Simulation summary

At the r2SCAN level, CO2 (carbon dioxide) (space group Fm-3m, No. 225) shows an energy of formation of 2.5 eV per atom.

At the LDA level, ordered WS0.5Se1.5 (space group P3m1, No. 156) (remark: doubtful: it includes the strain energy of another functional's geometry) shows an energy of formation of -0.7 eV per atom.

According to PBEsol, TiTa2NbO8 (space group Immm) has an energy of formation of -2.8 eV per atom.

According to PET-OMAD-S (machine-learned potential), Pt3 S2 Se4 (space group C2/m, No. 12) (C2/m ordered phase, 44% dissimilar pairs) (remark: doubtful: it includes the strain energy of another functional's geometry) has an energy of formation of -0.4 eV per atom.

According to PBE, CaHfPd7Hg3 (space group Pm) (remark: doubtful: it includes the strain energy of another functional's geometry) has an energy of formation of -0.3 eV per atom.

According to TPSS, Mo1 O9 Te2 (space group Cmmm, No. 65) (remark: doubtful: it includes the strain energy of another functional's geometry) has an energy of formation of -1.1 eV per atom.

According to PBE, C1 Co3 Cr1 Nd1 (space group P6/mmm, No. 191) has an energy of formation of 0.0 eV per atom.

According to r2SCAN, Ag3 Al4 Cu3 La2 (space group Amm2, No. 38) has an energy of formation of -0.4 eV per atom.

At the LAK level, Fe2InP (space group P21) (remark: doubtful: it includes the strain energy of another functional's geometry) shows an energy of formation of 0.4 eV per atom.

At the PBE level, Al1 C6 Ta8 Ti1 (space group P-6m2, No. 187) (remark: doubtful: it includes the strain energy of another functional's geometry) shows an energy of formation of -0.6 eV per atom.

According to LDA, rhombohedral lanthanum gallium oxide (remark: doubtful: it includes the strain energy of another functional's geometry) has an energy of formation of -3.0 eV per atom.

According to PBEsol, Ag1 Pd1 Pt4 Sn2 (space group R3m, No. 160) has an energy of formation of -0.2 eV per atom.

At the PBE level, Sn5Si6 (space group C2/c) (remark: doubtful: it includes the strain energy of another functional's geometry) shows an energy of formation of 0.4 eV per atom.

According to PW91, Nb1 O6 Sr2 Ti1 (space group I4/m, No. 87) (remark: doubtful: it includes the strain energy of another functional's geometry) has an energy of formation of -3.2 eV per atom.

According to PBEsol, ordered Ta0.5Nb0.5C (space group C2, No. 5) has an energy of formation of -0.7 eV per atom.

According to MACE-MPA-0 (machine-learned potential), Hf1 N3 Ti1 Zr1 (space group C2/m, No. 12) has an energy of formation of -1.7 eV per atom.